Calculated properties

According to PBE+D3(BJ), trigonal MoSe3Y (P3m1) (+1.2% biaxial strain in the (0001) plane) has a strain normal to the (0001) plane of -0.889 %.